Ba2ZnO2Te (P4/mbm), (102) surface by r²SCAN => specific surface energy 0.53 J m⁻²
Ba₃SrGe₂ (P2₁/m), (100) surface plane by GGA-PBEsol => specific surface energy 0.49 J m⁻²
Nb₂S₃ (P6₃22), (101̄0) surface plane by r²SCAN => specific surface energy 1.51 J m⁻²
Mg₂Sn₃Se₈ (P2₁3), (100) surface plane by r2SCAN+rVV10 => specific surface energy 0.31 J m⁻²
Mg₁₁V₁₀O₂₁ (Cm), (112̄) surface plane by r²SCAN (remark: may be polar) => specific surface energy 2.00 J m⁻²
Chevrel-phase MgMo3Se4 (P-1), (010) surface by r²SCAN => specific surface energy 0.50 J m⁻²
BeCoAlO₄ (Pnma), (010) surface plane, no spin by r²SCAN (remark: may be polar) => specific surface energy 2.63 J m⁻²
Mg₂Ni₃Ga (R3̄m), (123̄2) surface plane, no spin by r²SCAN => specific surface energy 1.75 J m⁻²